DFT results

Compound; Symmetry; Method; ΔE_mix vs. Pnma Co₂Si and Pnma Co₂Ge [meV/atom]
Co8SiGe3; Pm; SevenNet-l3i5 (machine-learned potential); 4.764